Q: What does HSE06 give for a neutral W vacancy (next to 3 Ag and 9 Al) in W2AgCuAl8 (P312) (36-atom cell)?
A: The density of states within about 0.4 eV of the Fermi energy is 0.337 states/eV per atom.

Task: estimate the PBEsol result for triclinic Y8GaAl2 (#2).
Answer: density of states within about 0.4 eV of the Fermi energy 1.051 states/eV per atom